DFT results

DFT-PBEsol gives CdZnPbO4 (Imma) a shear modulus (Hill average) of 46.15 GPa, a Young's modulus (Hill average) of 123.8 GPa, a Poisson's ratio (Hill average) of 0.341, a longitudinal speed of sound in a polycrystal of 4.908 km/s, a transverse speed of sound in a polycrystal of 2.412 km/s and an elastic Debye temperature of 339.3 K. hybrid DFT (HSE06) gives Rb3K3Hg3TeSe2 (Imm2) a computed band gap of 2.5 eV. DFT-PBEsol predicts that MoPAs (Cmc21) has a density of states within about 0.2 eV of the Fermi level of 0.173 states/eV per atom, a shear modulus (Hill average) of 121.5 GPa, a Young's modulus (Hill average) of 296.1 GPa, a Poisson's ratio (Hill average) of 0.219, a longitudinal speed of sound in a polycrystal of 6.830 km/s and a transverse speed of sound in a polycrystal of 4.097 km/s. DFT (r2SCAN) predicts that magnesium scandium oxide (MgSc$_{2}$O) (No. 160) has a volume of 17 Å³/atom. DFT-PBEsol predicts that YCuSnS₃ (Ama2) has an electron effective mass of 0.82 m_e. DFT (r2SCAN) gives ferroelectric LiNbO$_{3}$ (No. 161) ((0001)-plane biaxial strain: -1%) a computed smallest direct gap of 4.094 eV. In the lab, unstrained LiNbO3 (R3c) shows a smallest direct gap of 4.0 eV (single crystal, 298 K, direct transition). DFT-PBEsol predicts that intermetallic LaNiBi (No. 216) (+1.2% shear, axes [001] and [110]) has an energy relative to the unstrained cell of 0.310 meV/atom and a shear stress of 0.341 GPa. DFT (r2SCAN) gives intermetallic Cu$_{5}$Pd (No. 155) a formation energy of 0.0 eV/atom.